DFT results

At the r2SCAN+D3(BJ) level, PI3 (phosphorus(III) iodide) (P63) shows a reciprocal of the direction-averaged inverse hole effective mass of 1.833 m_e, a Hill shear modulus of 5.51 GPa, a Hill Young's modulus E_H of 13.47 GPa, a C11 of 17.47 GPa and a C12 of 4.17 GPa.
At the PBEsol level, TiCr3O6 (R3) shows a lattice parameter a of 4.885 Å, a cell parameter along the c axis of 13.82 Å, a calculated density of 5.229 g cm⁻³, an average nearest-neighbor distance of 1.948 Å, a shortest bond length from Cr to its first coordination sphere of 1.947 Å and a distance from Cr to its farthest first-shell neighbor of 2.012 Å.
At the GFN1-xTB (tight binding) level, AuCu5Br6 (P3m1) shows an effective mass of electrons of 0.69 m_e.
At the PET-OMAD-S (machine-learned potential) level, Al5P4As (I-4m2) shows a C44 of 53.86 GPa, a ν_VRH of 0.280, a calculated Vickers hardness (empirical relation) of 6.218 GPa, a speed of sound (longitudinal, polycrystalline) of 7.128 km s⁻¹, a shear sound speed (polycrystalline) of 3.943 km s⁻¹ and an elastic-constant Debye temperature T_D of 474.6 K.
According to GFN1-xTB (tight binding), TaSi3C4 (P3m1) has an electronic DOS in a window of about ±0.2 eV centered on the Fermi energy of 0.361 states/eV per atom, a Hill shear modulus of 91.01 GPa, a Hill Young's modulus E_H of 233.6 GPa, a C11 of 331.1 GPa, a C12 of 120.9 GPa and a C13 of 86.70 GPa.
According to r2SCAN, HgMgTe2 (R3m) has a bulk elastic modulus of 39 GPa.
At the PBE level, NbMoAl6 (P-6m2) shows a formation energy from the elements of -0.18 eV per atom.
According to r2SCAN, Ge2Sn (P-3m1) has an electronic DOS in a window of about ±0.2 eV centered on the Fermi energy of 0.048 states/eV per atom.
According to r2SCAN, NaCl-type gallium monoarsenide has a speed of sound (longitudinal, polycrystalline) of 4.476 km s⁻¹, a shear sound speed (polycrystalline) of 2.216 km s⁻¹ and an elastic-constant Debye temperature T_D of 277.7 K. In the lab, GaAs (F-43m) shows a longitudinal speed of sound of 5.15 km/s (acoustic velocity for backward Brillouin scattering) and a transverse speed of sound of 3.35 km/s (300 K). In the lab, GaAs (cubic, F-43m) shows a Debye temperature of 344 K.
According to r2SCAN+rVV10, B1 cadmium(II) selenide has a Hill shear modulus of 34.16 GPa, a Hill Young's modulus E_H of 88.86 GPa, a C11 of 129.4 GPa, a C12 of 46.75 GPa, a C44 of 30.06 GPa and a ν_VRH of 0.301. As measured, CdSe (P63mc) has a shear modulus of 15.3 GPa, a Young's modulus of 41 GPa (polycrystal, 298 K) and a Poisson's ratio of 0.37.
According to AM05, rock-salt sodium iodide (under biaxial strain of +1% in the (111) plane) has a reciprocal of the direction-averaged inverse hole effective mass of 0.800 m_e, an E(ε) − E(0) of 0.206 meV per atom and a mean in-plane stress (negative in compression) of 0.239 GPa.
At the PBE level, InBiS2 (P3m1) (at 6 GPa) shows an electronic DOS in a window of about ±0.2 eV centered on the Fermi energy of 0.238 states/eV per atom and an average v_F of 7.000 10⁵ m/s.
At the PBEsol level, Hf2ZrNb2N5 (Immm) (under biaxial strain of +1.5% in the (001) plane) shows an E(ε) − E(0) of 8.068 meV per atom and a mean in-plane stress (negative in compression) of 7.605 GPa.
According to PBEsol, an isolated sheet of Sn3PbO4 (uniaxially strained in-plane by -1.6%, normal to a shortest lattice vector) has an E(ε) − E(0) of 2.201 meV per atom and a uniaxial stress (tension positive) of -1.212 N/m.
At the r2SCAN level, SiO2 (silicon(IV) oxide) (Fd-3m) (uniaxial strain ε = +3.6% along [001]) shows an effective mass of electrons of 0.60 m_e. In experiments on SiO2 (amorphous), the electron mass is 0.5 m_e (film, tunnelling effective mass, thermally grown thin oxide, Fowler-Nordheim tunnelling).
At the PW91 level, YTaO4 (yttrium orthotantalate) (P-4m2) (remark: doubtful) shows an effective mass of electrons of 0.69 m_e.